DFT results

Crystal & Functional & Remark & Result \\
\hline
amorphous Al$_{0.52}$P$_{0.27}$B$_{0.21}$O$_{1.77}$ & r2SCAN+rVV10 & a learned potential made the glass; this method failed its lab check; its conductivities tend to be low & κ$_{AF}$(600 K) 1.00 W/mK \\
amorphous silicon calcium oxynitride (Ca/(Si+Ca) = 0.21, N/(N+O) = 0.36) & r2SCAN+rVV10 & a learned potential made the glass; this method failed its lab check; its conductivities tend to be low & κ$_{AF}$(100 K) 0.441 W/mK; κ$_{AF}$(150 K) 0.641 W/mK; κ$_{AF}$(200 K) 0.784 W/mK; κ$_{AF}$(250 K) 0.887 W/mK; κ$_{AF}$(400 K) 1.07 W/mK; κ$_{AF}$(500 K) 1.13 W/mK \\